Computed values

Crystal; Method; Remark; 0 K thermochemical threshold energy [eV]
electron-induced heterolytic dissociation Pt(CO)2 → Pt(CO)⁻ + CO⁺ in the gas phase; ωB97M-V//ωB97X-D3(BJ); "not checked against measurements; unsure, as CCSD(T) disagrees"; 15.21
the gas-phase dissociative ionization e⁻ + IrF2(NH2) → IrF(NH2) + F⁺ + 2 e⁻; r²SCAN-D4//ωB97X-D3(BJ); "not checked against measurements; a ground state's spin is unsure"; 21.44
gas-phase ion-pair formation e⁻ + YCl3(SMe2) → YCl2(SMe2)⁺ + Cl⁻ + e⁻; B2GP-PLYP-D3(BJ)//ωB97X-D3(BJ); not checked against measurements; 7.64
gas-phase dissociative electron attachment e⁻ + ZrCl2(OMe) → ZrCl(OMe) + Cl⁻; B2GP-PLYP-D3(BJ)//ωB97X-D3(BJ); "not checked against measurements; a ground state's spin is unsure"; 1.90